Relaxed structures from a DFT study of these cases:
- a Si vacancy with added 2 H near the interface of SiO2 on the polar faces of 4H-SiC
- a Si vacancy near the interface of SiO2 on the polar faces of 4H-SiC

They can include metastable forms and reference structures, such as a clean host or a free molecule. Learned potentials proposed many of the starting structures, and made any amorphous part.

A periodic cell (C91H10O63Si119, charge -2), relaxed in r2SCAN:
283
Lattice="11.0972 0 0 -0.4268 11.089 0 -0.8096 0.6209 25.9901" pbc="T T T"
C 4.059 4.629 0.501
C 4.931 1.627 0.639
C 3.17 7.62 0.629
C 7.958 1.036 0.73
C 0.969 5.295 0.723
C 6.155 6.857 0.697
C 8.272 9.022 0.695
C 10.848 0.105 0.757
C 1.883 2.376 0.751
C 10.011 3.046 0.778
C 7.03 3.884 0.772
C 9.18 6.061 0.809
C 0.18 8.283 0.796
C 5.301 9.809 0.775
C 2.315 10.554 0.752
Si 3.623 2.891 1.232
Si 2.751 5.847 1.173
Si 6.593 2.169 1.348
Si 5.736 5.123 1.296
Si 4.876 8.08 1.336
Si 1.892 8.812 1.344
Si 7.03 10.315 1.271
Si 1.456 0.655 1.377
Si 0.603 3.573 1.382
Si 8.734 4.312 1.389
Si -0.229 6.579 1.433
Si 7.851 7.316 1.352
Si 9.98 9.493 1.376
Si 4.032 11.036 1.36
Si 9.63 1.359 1.492
C 2.746 5.836 3.119
C 6.589 2.144 3.228
C 3.616 2.891 3.154
C 5.724 5.105 3.189
C 7.871 7.313 3.228
C 4.874 8.066 3.212
C 1.9 8.799 3.225
C 7.029 10.305 3.185
C 4.03 11.029 3.234
C 1.464 0.661 3.251
C 9.597 1.381 3.322
C 0.614 3.601 3.253
C 8.731 4.349 3.255
C -0.227 6.565 3.281
C 9.994 9.514 3.251
Si 5.304 3.38 3.845
Si 2.336 4.118 3.822
Si 4.444 6.334 3.827
Si 6.587 8.564 3.842
Si 6.166 0.422 3.864
Si 3.18 1.171 3.858
Si 0.205 1.888 3.921
Si 8.293 2.625 3.891
Si 10.441 4.837 3.893
Si 7.433 5.588 3.858
Si 1.491 7.065 3.853
Si 9.576 7.798 3.892
Si 3.601 9.3 3.869
Si 0.612 10.02 3.882
Si 8.721 10.744 3.901
C 6.163 0.409 5.748
C 5.306 3.374 5.737
C 2.337 4.117 5.724
C 7.436 5.589 5.74
C 4.447 6.337 5.721
C 1.486 7.066 5.739
C 6.584 8.559 5.732
C 3.177 1.165 5.752
C 0.194 1.89 5.787
C 8.291 2.624 5.762
C 10.437 4.843 5.763
C 9.578 7.8 5.766
C 3.6 9.297 5.754
C 0.612 10.023 5.768
C 8.717 10.747 5.773
Si 1.474 0.661 6.411
Si 9.572 1.388 6.393
Si 6.579 2.131 6.384
Si 3.606 2.886 6.392
Si 0.633 3.622 6.387
Si 8.721 4.354 6.38
Si 5.723 5.106 6.371
Si 2.755 5.836 6.387
Si -0.223 6.572 6.381
Si 7.858 7.321 6.377
Si 4.878 8.06 6.384
Si 1.898 8.792 6.396
Si 10.001 9.524 6.411
Si 7.008 10.27 6.408
Si 4.029 11.019 6.399
C 8.724 4.351 8.242
C 5.719 5.11 8.24
C -0.22 6.576 8.243
C 7.854 7.326 8.239
C 1.469 0.664 8.289
C 9.57 1.385 8.253
C 6.573 2.123 8.253
C 3.605 2.881 8.28
C 0.637 3.622 8.254
C 2.75 5.833 8.268
C 4.876 8.058 8.263
C 1.894 8.794 8.27
C 9.999 9.528 8.284
C 7.006 10.274 8.287
C 4.025 11.016 8.282
Si 6.985 3.857 8.846
Si 9.154 6.109 8.849
Si 7.866 0.915 8.925
Si 4.875 1.647 8.948
Si 1.901 2.395 8.935
Si 10.032 3.1 8.86
Si 4.027 4.607 8.928
Si 1.045 5.342 8.924
Si 6.158 6.831 8.921
Si 3.173 7.559 8.926
Si 0.187 8.295 8.918
Si 8.283 9.034 8.934
Si 5.298 9.776 8.94
Si 2.322 10.515 8.927
Si -0.675 11.258 8.923
C 10.049 3.084 10.709
C 6.977 3.851 10.685
C 9.15 6.114 10.678
C 7.87 0.929 10.817
C 1.9 2.401 10.831
C 4.03 4.607 10.82
C 1.044 5.334 10.819
C 6.155 6.833 10.796
C 3.169 7.563 10.795
C 0.176 8.289 10.796
C 8.276 9.04 10.817
C 5.296 9.784 10.823
C 2.315 10.518 10.805
C -0.68 11.265 10.805
C 4.872 1.65 10.862
Si 8.729 4.353 11.114
Si 1.461 0.665 11.424
Si 5.766 5.106 11.405
Si -0.274 6.55 11.422
Si 1.884 8.784 11.436
Si 9.99 9.529 11.423
Si 9.576 1.418 11.472
Si 6.599 2.171 11.457
Si 3.595 2.901 11.506
Si 0.597 3.617 11.469
Si 2.758 5.848 11.469
Si 7.858 7.297 11.504
Si 4.884 8.058 11.53
Si 7.003 10.284 11.452
Si 4.016 10.992 11.489
C 8.744 4.291 12.83
C 1.46 0.667 13.278
C 5.815 5.087 13.269
C -0.259 6.52 13.314
C 7.966 7.187 13.313
C 4.789 8.043 13.334
C 1.842 8.801 13.306
C 9.991 9.543 13.28
C 7.011 10.397 13.311
C 9.578 1.43 13.449
C 6.602 2.197 13.379
C 0.561 3.61 13.418
C 2.783 5.834 13.364
C 4.003 10.986 13.396
C 3.575 2.915 13.462
H 6.719 9.38 13.62
Si 7.657 5.457 13.779
Si 8.351 2.867 13.893
Si 5.341 3.438 13.949
Si 10.19 4.787 13.852
Si 4.58 6.367 13.896
Si 1.432 7.058 13.896
Si 9.558 7.775 13.858
Si 0.588 10.024 13.894
Si 8.709 10.749 13.947
Si 6.142 0.459 13.954
Si 3.155 1.139 13.958
Si 0.211 1.866 13.997
Si 2.245 4.194 14.036
Si 3.572 9.175 13.997
C 8.725 4.386 15.149
H 1.287 7.127 15.347
H 6.811 8.037 15.285
O 9.628 7.938 15.502
O 0.652 10.21 15.549
O 6.038 0.488 15.58
O 2.951 1.03 15.599
O 5.498 3.624 15.593
O 4.792 6.18 15.55
O 3.321 8.959 15.649
O 8.706 10.47 15.58
O 0.418 1.657 15.67
O 2.011 4.468 15.672
O 7.082 8.406 16.144
Si 1.527 0.541 16.217
H 8.715 4.433 16.236
Si 8.607 8.97 16.221
Si 5.195 4.931 16.496
Si 6.219 0.804 17.126
H 10.395 1.733 17.064
Si 2.426 5.141 17.087
O 2.475 6.755 17.121
Si 3.11 8.256 17.092
O 7.442 1.846 17.321
O 3.905 4.58 17.425
O 6.295 5.273 17.639
O 4.886 1.512 17.748
O 4.569 8.209 17.791
O 9.013 9.018 17.784
O 1.23 11.504 17.828
O 10.019 1.552 17.941
O 6.094 10.485 17.877
O 2.113 9.098 18.074
O 1.524 4.595 18.329
Si 8.615 2.181 18.373
O 8.751 3.797 18.545
Si 5.641 9.101 18.586
O 9.002 6.509 18.717
Si 8.487 8.037 18.946
Si 1.511 10.326 18.929
O 6.876 8.151 19.02
Si 4.571 2.248 19.154
Si 5.891 5.071 19.226
O 3.002 2.61 19.319
O 5.484 3.525 19.458
Si 8.713 5.112 19.487
Si 1.893 3.724 19.649
H 4.854 5.988 19.691
O 0.117 10.034 19.696
O 8.18 1.472 19.773
O 4.928 9.569 19.964
O 7.232 5.275 20.121
O 2.558 10.677 20.146
O 0.53 3.03 20.198
O 5.007 1.183 20.289
O 9.101 8.576 20.339
Si 4.112 10.77 20.635
O 9.791 4.897 20.674
Si -0.969 9.71 20.841
O 2.437 4.675 20.884
Si 8.686 1.182 21.269
Si -0.516 3.627 21.294
O 9.275 11.005 21.318
O 9.536 2.49 21.735
O 1.054 6.721 21.765
O -0.204 9.064 22.124
O 7.37 0.947 22.213
Si 1.653 5.266 22.176
O 4.545 10.672 22.204
O 0.413 4.237 22.503
Si 0.196 7.654 22.772
Si 5.635 11.529 23.052
O 9.964 6.809 23.207
O 2.535 5.522 23.512
O 5.224 1.571 23.824
O 8.833 4.46 24.094
O 1.141 7.904 24.072
O 4.102 3.697 24.221
O 9.766 2.031 24.318
O 5.082 5.986 24.311
O 3.934 8.176 24.271
O 6.673 8.247 24.277
O 2.383 10.108 24.331
O 8.711 10.372 24.331
O 6.166 10.657 24.296
O 0 11.241 24.33
O 2.626 1.574 24.36
Si 9.589 5.878 24.468
Si 3.678 5.175 24.61
Si 4.079 2.199 24.747
Si 5.32 7.509 24.824
Si 2.442 8.555 24.776
Si 7.314 9.672 24.834
Si 1.499 11.314 24.903
Si 9.632 11.624 24.887
Si 8.797 3.122 25.044
O 7.443 2.142 25.319
O -0.096 5.659 25.282
O 8.542 6.759 25.348
H 0.991 3.008 25.646
H 6.252 4.492 25.668
H -0.649 8.858 25.691
H 4.461 10.44 25.673

A periodic cell (C91H10O63Si119, charge -2), relaxed in r2SCAN:
283
Lattice="11.0972 0 0 -0.4268 11.089 0 -0.8096 0.6209 25.9901" pbc="T T T"
C 4.062 4.619 0.496
C 4.936 1.613 0.62
C 3.171 7.618 0.635
C 7.952 1.036 0.727
C 1.878 2.371 0.747
C 0.965 5.291 0.72
C 6.152 6.853 0.701
C 8.267 9.023 0.692
C 2.311 10.55 0.748
C 10.843 0.103 0.758
C 10.002 3.044 0.776
C 7.025 3.881 0.777
C 9.176 6.059 0.808
C 0.175 8.28 0.796
C 5.299 9.803 0.772
Si 3.624 2.88 1.215
Si 2.75 5.841 1.162
Si 6.587 2.164 1.343
Si 5.731 5.12 1.295
Si 7.846 7.316 1.347
Si 4.873 8.076 1.335
Si 1.888 8.809 1.34
Si 7.025 10.314 1.263
Si 1.451 0.651 1.372
Si 0.596 3.569 1.375
Si 8.728 4.31 1.388
Si -0.233 6.576 1.43
Si 9.973 9.491 1.371
Si 4.028 11.031 1.351
Si 9.624 1.357 1.486
C 3.607 2.885 3.147
C 2.737 5.832 3.117
C 6.578 2.142 3.228
C 5.714 5.103 3.191
C 7.862 7.311 3.228
C 4.865 8.064 3.215
C 1.889 8.796 3.226
C 7.02 10.304 3.183
C 4.021 11.026 3.23
C 1.454 0.658 3.251
C 9.586 1.378 3.32
C 0.604 3.598 3.252
C 8.721 4.348 3.257
C -0.236 6.562 3.281
C 9.985 9.511 3.251
Si 5.293 3.376 3.84
Si 2.326 4.113 3.815
Si 4.432 6.332 3.824
Si 1.481 7.062 3.85
Si 6.577 8.563 3.838
Si 6.155 0.419 3.859
Si 3.169 1.168 3.853
Si 0.194 1.886 3.917
Si 8.282 2.623 3.888
Si 10.431 4.834 3.891
Si 7.423 5.586 3.855
Si 9.567 7.795 3.889
Si 3.59 9.298 3.865
Si 0.602 10.017 3.88
Si 8.71 10.742 3.897
C 6.147 0.407 5.747
C 5.289 3.372 5.735
C 2.321 4.115 5.725
C 7.42 5.587 5.742
C 4.43 6.335 5.723
C 1.47 7.064 5.742
C 6.568 8.557 5.732
C 3.161 1.163 5.753
C 0.179 1.889 5.788
C 8.275 2.622 5.764
C 10.422 4.841 5.765
C 9.563 7.798 5.767
C 3.583 9.296 5.754
C 0.597 10.022 5.769
C 8.702 10.746 5.773
Si 1.457 0.66 6.41
Si 9.557 1.386 6.392
Si 6.562 2.129 6.381
Si 3.589 2.883 6.39
Si 0.617 3.62 6.388
Si 8.706 4.351 6.378
Si 5.705 5.102 6.364
Si 2.737 5.833 6.385
Si -0.239 6.57 6.379
Si 7.842 7.319 6.372
Si 4.86 8.06 6.377
Si 1.881 8.791 6.394
Si 9.985 9.523 6.409
Si 6.992 10.269 6.404
Si 4.013 11.018 6.396
C 8.705 4.348 8.246
C 5.696 5.105 8.238
C -0.242 6.575 8.249
C 7.833 7.326 8.24
C 1.447 0.663 8.294
C 9.552 1.382 8.254
C 6.551 2.122 8.252
C 3.583 2.879 8.282
C 0.616 3.622 8.26
C 2.725 5.832 8.275
C 4.853 8.059 8.261
C 1.87 8.791 8.276
C 9.978 9.528 8.285
C 6.986 10.275 8.283
C 4.004 11.015 8.282
Si 6.963 3.852 8.843
Si 9.133 6.106 8.842
Si 7.846 0.914 8.93
Si 4.854 1.645 8.948
Si 1.879 2.393 8.938
Si 10.011 3.093 8.866
Si 4.002 4.602 8.925
Si 1.018 5.34 8.929
Si 6.131 6.827 8.897
Si 3.149 7.559 8.919
Si 0.16 8.294 8.921
Si 8.261 9.043 8.931
Si 5.281 9.782 8.937
Si 2.3 10.516 8.928
Si -0.698 11.255 8.93
C 10.022 3.077 10.718
C 6.951 3.848 10.683
C 9.126 6.107 10.682
C 7.845 0.92 10.808
C 1.872 2.4 10.837
C 3.999 4.604 10.824
C 1.007 5.337 10.838
C 6.12 6.828 10.78
C 3.135 7.558 10.804
C 0.144 8.287 10.805
C 8.251 9.037 10.814
C 5.272 9.782 10.822
C 2.288 10.517 10.807
C -0.709 11.258 10.817
C 4.846 1.646 10.863
Si 8.701 4.34 11.116
Si 1.431 0.663 11.431
Si 5.737 5.092 11.396
Si -0.306 6.558 11.443
Si 7.837 7.289 11.404
Si 1.845 8.792 11.434
Si 9.955 9.528 11.445
Si 9.54 1.406 11.491
Si 6.58 2.156 11.459
Si 3.569 2.893 11.511
Si 0.567 3.611 11.482
Si 2.724 5.84 11.471
Si 4.84 8.062 11.453
Si 6.977 10.277 11.527
Si 3.992 10.99 11.493
C 8.722 4.296 12.834
C 1.435 0.666 13.281
C 5.777 5.082 13.265
C 7.922 7.148 13.266
C 4.738 8.038 13.332
C 1.798 8.796 13.301
C 9.947 9.54 13.315
C 6.98 10.368 13.319
C 6.577 2.197 13.364
C 0.538 3.615 13.434
C 2.743 5.85 13.372
C -0.334 6.533 13.356
C 3.98 10.978 13.399
C 9.558 1.427 13.469
C 3.549 2.914 13.464
H 7.182 7.821 13.693
H 5.669 8.498 13.688
Si 7.61 5.381 13.803
Si 8.324 2.841 13.888
Si 10.158 4.774 13.877
Si 4.523 6.307 13.926
Si 1.378 7.068 13.924
Si 9.503 7.813 13.924
Si 0.544 10.037 13.908
Si 6.167 0.414 13.953
Si 3.136 1.134 13.965
Si 0.186 1.859 14.017
Si 5.321 3.413 13.954
Si 3.478 9.222 14.018
Si 8.606 10.732 13.98
Si 2.222 4.188 14.058
C 8.678 4.367 15.155
H 1.247 7.147 15.376
O 4.796 6.167 15.549
O 9.243 7.943 15.526
O 6.025 0.595 15.564
O 2.943 1.015 15.596
O 5.501 3.635 15.58
O 3.296 8.958 15.635
O 0.636 10.205 15.554
O 8.645 10.513 15.623
O 0.425 1.651 15.678
O 2.014 4.471 15.684
Si 1.528 0.528 16.239
H 8.648 4.413 16.239
Si 8.424 9.079 16.396
Si 5.213 4.923 16.516
O 6.894 8.705 16.679
H 10.399 1.684 17.047
Si 6.268 0.94 17.106
Si 2.445 5.143 17.108
O 2.503 6.752 17.098
Si 3.18 8.247 17.109
O 7.484 2.011 17.275
O 3.923 4.579 17.43
O 6.332 5.259 17.63
O 4.931 1.67 17.706
O 4.662 8.183 17.684
O 9.203 9.045 17.834
O 1.27 11.488 17.835
O 10.031 1.51 17.928
O 6.205 10.7 17.898
O 2.152 9.078 18.056
Si 5.968 9.07 18.194
O 1.554 4.583 18.346
Si 8.664 2.221 18.355
O 8.893 3.828 18.519
O 9.153 6.511 18.711
Si 1.616 10.319 18.94
Si 8.643 8.043 18.981
O 7.047 8.174 19.104
Si 4.641 2.28 19.175
Si 5.965 5.11 19.241
O 3.062 2.613 19.363
O 5.503 3.588 19.524
Si 8.823 5.129 19.476
Si 1.943 3.717 19.67
H 4.962 6.072 19.686
O 5.1 9.547 19.666
O 8.218 1.542 19.765
O 0.25 10.07 19.77
O 7.335 5.283 20.091
O 2.725 10.657 20.077
O 5.135 1.164 20.224
O 0.586 3.012 20.216
O 9.302 8.509 20.383
Si 4.334 10.679 20.44
O 9.859 4.889 20.697
O 2.464 4.698 20.89
Si -0.868 9.723 20.87
Si 8.729 1.186 21.245
Si -0.462 3.61 21.307
O 9.303 10.995 21.276
O 9.6 2.469 21.75
O 1.071 6.729 21.79
O 4.726 10.559 22.043
O 7.431 0.964 22.215
Si 1.675 5.272 22.183
O -0.136 9.113 22.199
O 0.455 4.226 22.524
Si 0.215 7.667 22.792
Si 5.669 11.485 22.97
O 9.973 6.825 23.215
O 2.564 5.507 23.519
O 5.17 1.487 23.729
O 8.825 4.465 24.093
O 1.15 7.875 24.11
O 4.165 3.682 24.222
O 9.746 2.03 24.328
O 5.102 5.983 24.318
O 3.94 8.177 24.278
O 6.678 8.243 24.285
O 2.382 10.106 24.331
O 8.72 10.362 24.337
O 6.178 10.664 24.272
O -0.003 11.254 24.331
O 2.616 1.585 24.363
Si 9.589 5.881 24.461
Si 3.707 5.154 24.605
Si 4.098 2.168 24.704
Si 5.325 7.508 24.823
Si 2.448 8.554 24.78
Si 7.312 9.675 24.823
Si 1.498 11.317 24.894
Si 9.627 11.624 24.884
Si 8.777 3.126 25.037
O 7.409 2.16 25.315
O -0.103 5.643 25.283
O 8.545 6.76 25.351
H 0.981 3.001 25.643
H 6.246 4.491 25.673
H -0.655 8.855 25.692
H 4.463 10.434 25.668

A periodic cell (C91H10O63Si119, charge -2), relaxed in r2SCAN:
283
Lattice="11.0972 0 0 -0.4268 11.089 0 -0.8096 0.6209 25.9901" pbc="T T T"
C 4.062 4.62 0.496
C 4.937 1.613 0.619
C 3.172 7.619 0.636
C 7.953 1.037 0.727
C 1.878 2.372 0.747
C 0.966 5.292 0.719
C 6.153 6.854 0.701
C 8.267 9.023 0.692
C 2.312 10.551 0.748
C 10.844 0.103 0.759
C 10.002 3.045 0.776
C 7.026 3.881 0.777
C 9.177 6.059 0.809
C 0.176 8.281 0.796
C 5.3 9.804 0.772
Si 3.624 2.88 1.215
Si 2.75 5.841 1.162
Si 6.587 2.164 1.343
Si 5.732 5.12 1.295
Si 7.847 7.316 1.348
Si 4.874 8.076 1.335
Si 1.889 8.81 1.339
Si 7.026 10.314 1.263
Si 1.452 0.651 1.372
Si 0.597 3.569 1.375
Si 8.729 4.31 1.388
Si -0.232 6.576 1.43
Si 9.974 9.491 1.371
Si 4.029 11.032 1.351
Si 9.625 1.357 1.486
C 3.608 2.885 3.147
C 2.737 5.832 3.116
C 6.579 2.141 3.228
C 5.714 5.102 3.191
C 7.863 7.311 3.228
C 4.866 8.064 3.214
C 1.89 8.797 3.226
C 7.02 10.304 3.183
C 4.021 11.026 3.23
C 1.454 0.659 3.251
C 9.587 1.378 3.32
C 0.604 3.598 3.252
C 8.722 4.348 3.258
C -0.235 6.562 3.281
C 9.985 9.512 3.251
Si 5.293 3.376 3.84
Si 2.326 4.113 3.815
Si 4.433 6.332 3.823
Si 1.482 7.062 3.849
Si 6.577 8.563 3.838
Si 6.155 0.419 3.859
Si 3.17 1.168 3.853
Si 0.194 1.886 3.918
Si 8.283 2.623 3.888
Si 10.431 4.835 3.891
Si 7.423 5.586 3.855
Si 9.567 7.795 3.889
Si 3.591 9.298 3.864
Si 0.602 10.018 3.879
Si 8.71 10.742 3.897
C 6.147 0.407 5.748
C 5.29 3.371 5.735
C 2.321 4.114 5.723
C 7.421 5.587 5.742
C 4.43 6.334 5.721
C 1.471 7.065 5.741
C 6.568 8.557 5.732
C 3.161 1.163 5.752
C 0.179 1.889 5.789
C 8.276 2.622 5.764
C 10.423 4.841 5.765
C 9.563 7.799 5.767
C 3.583 9.296 5.753
C 0.596 10.022 5.769
C 8.702 10.746 5.774
Si 1.457 0.66 6.41
Si 9.557 1.386 6.392
Si 6.562 2.128 6.38
Si 3.589 2.884 6.389
Si 0.618 3.62 6.387
Si 8.707 4.352 6.377
Si 5.705 5.103 6.363
Si 2.737 5.833 6.385
Si -0.238 6.571 6.38
Si 7.842 7.319 6.372
Si 4.859 8.059 6.377
Si 1.881 8.791 6.394
Si 9.986 9.523 6.409
Si 6.992 10.268 6.403
Si 4.012 11.017 6.395
C 8.706 4.349 8.245
C 5.695 5.105 8.236
C -0.241 6.576 8.249
C 7.833 7.325 8.239
C 1.447 0.663 8.294
C 9.55 1.382 8.257
C 6.553 2.121 8.254
C 3.583 2.879 8.28
C 0.616 3.622 8.26
C 2.725 5.831 8.271
C 4.851 8.058 8.258
C 1.869 8.793 8.273
C 9.978 9.527 8.287
C 6.985 10.273 8.286
C 4.003 11.015 8.281
Si 6.963 3.855 8.84
Si 9.134 6.107 8.841
Si 7.845 0.912 8.926
Si 4.852 1.646 8.945
Si 1.88 2.394 8.938
Si 10.013 3.096 8.863
Si 4.001 4.604 8.926
Si 1.02 5.342 8.931
Si 6.128 6.828 8.9
Si 3.147 7.558 8.922
Si 0.163 8.295 8.923
Si 8.262 9.039 8.927
Si 5.275 9.776 8.936
Si 2.301 10.514 8.928
Si -0.697 11.255 8.929
C 10.024 3.078 10.716
C 6.953 3.85 10.68
C 9.128 6.109 10.681
C 7.846 0.921 10.822
C 1.872 2.401 10.837
C 3.999 4.607 10.823
C 1.008 5.338 10.838
C 6.121 6.827 10.775
C 3.137 7.56 10.791
C 0.145 8.29 10.809
C 8.249 9.036 10.819
C 5.27 9.781 10.82
C 2.291 10.517 10.808
C -0.706 11.258 10.818
C 4.846 1.65 10.858
Si 8.703 4.342 11.112
Si 1.437 0.662 11.43
Si 6.572 2.17 11.449
Si 5.735 5.1 11.395
Si -0.304 6.56 11.444
Si 7.83 7.278 11.404
Si 1.858 8.785 11.441
Si 9.962 9.527 11.446
Si 9.551 1.411 11.483
Si 3.568 2.899 11.51
Si 0.571 3.615 11.482
Si 2.727 5.85 11.479
Si 4.847 8.055 11.515
Si 6.97 10.282 11.463
Si 3.993 10.992 11.491
C 8.726 4.293 12.83
C 1.436 0.664 13.28
C 5.78 5.087 13.259
C 7.909 7.153 13.269
C 4.775 8.033 13.316
C 1.817 8.799 13.306
C 9.95 9.542 13.322
C 6.981 10.406 13.329
C 6.579 2.211 13.355
C 0.533 3.611 13.434
C 2.736 5.84 13.375
C -0.341 6.54 13.356
C 3.987 10.986 13.395
C 9.554 1.428 13.465
C 3.547 2.914 13.463
H 7.054 7.716 13.66
H 6.617 9.439 13.701
Si 7.608 5.38 13.793
Si 8.325 2.852 13.891
Si 5.311 3.434 13.949
Si 10.16 4.778 13.875
Si 4.543 6.365 13.907
Si 1.387 7.071 13.921
Si 9.493 7.81 13.93
Si 0.57 10.026 13.911
Si 6.117 0.489 13.962
Si 3.135 1.132 13.963
Si 0.194 1.86 14.017
Si 3.561 9.172 14.001
Si 8.669 10.757 14.003
Si 2.22 4.194 14.058
C 8.678 4.369 15.152
H 1.24 7.145 15.374
O 4.786 6.16 15.54
O 9.252 7.943 15.535
O 6.032 0.598 15.571
O 2.943 1.015 15.594
O 5.504 3.632 15.576
O 3.305 8.949 15.626
O 0.632 10.204 15.557
O 8.632 10.502 15.627
O 0.423 1.646 15.677
O 2.004 4.463 15.687
Si 1.531 0.524 16.239
H 8.644 4.414 16.237
Si 8.433 9.066 16.414
Si 5.207 4.927 16.505
O 6.901 8.706 16.684
Si 6.267 0.945 17.119
H 10.415 1.707 17.057
Si 2.446 5.141 17.105
O 2.506 6.75 17.101
Si 3.189 8.243 17.096
O 7.486 2.011 17.28
O 3.922 4.57 17.426
O 6.328 5.255 17.622
O 4.928 1.67 17.71
O 4.666 8.18 17.689
O 9.211 9.044 17.848
O 1.27 11.486 17.836
O 10.033 1.512 17.927
O 6.205 10.699 17.897
O 2.162 9.078 18.047
Si 5.965 9.068 18.201
O 1.554 4.584 18.346
Si 8.667 2.224 18.36
O 8.895 3.83 18.522
O 9.154 6.513 18.718
Si 1.621 10.312 18.936
Si 8.645 8.043 18.994
O 7.049 8.177 19.109
Si 4.636 2.282 19.179
Si 5.959 5.11 19.232
O 3.057 2.612 19.367
O 5.499 3.589 19.525
Si 8.818 5.13 19.481
Si 1.94 3.72 19.67
H 4.957 6.073 19.676
O 5.103 9.55 19.67
O 8.222 1.538 19.765
O 0.254 10.059 19.766
O 7.328 5.285 20.085
O 2.726 10.654 20.076
O 5.133 1.166 20.226
O 0.581 3.017 20.217
O 9.301 8.509 20.396
Si 4.332 10.68 20.443
O 9.851 4.891 20.705
O 2.463 4.697 20.892
Si -0.861 9.723 20.872
Si 8.732 1.185 21.247
Si -0.465 3.613 21.31
O 9.312 10.998 21.275
O 9.597 2.47 21.752
O 1.071 6.729 21.791
O 4.724 10.56 22.046
O 7.434 0.959 22.214
Si 1.675 5.272 22.184
O -0.129 9.116 22.203
O 0.454 4.228 22.526
Si 0.217 7.667 22.794
Si 5.67 11.485 22.971
O 9.973 6.828 23.216
O 2.564 5.507 23.521
O 5.173 1.489 23.728
O 8.825 4.466 24.093
O 1.152 7.873 24.112
O 4.166 3.682 24.221
O 9.746 2.03 24.329
O 5.102 5.983 24.318
O 3.942 8.177 24.279
O 6.679 8.244 24.285
O 2.382 10.106 24.33
O 8.72 10.363 24.337
O 6.178 10.664 24.273
O -0.003 11.256 24.331
O 2.618 1.584 24.362
Si 9.589 5.882 24.461
Si 3.708 5.155 24.605
Si 4.1 2.168 24.704
Si 5.326 7.509 24.823
Si 2.449 8.555 24.781
Si 7.312 9.675 24.823
Si 1.499 11.317 24.894
Si 9.628 11.624 24.885
Si 8.777 3.127 25.037
O 7.409 2.16 25.315
O -0.103 5.643 25.283
O 8.545 6.76 25.351
H 0.982 3.001 25.642
H 6.247 4.491 25.673
H -0.655 8.855 25.692
H 4.464 10.435 25.668
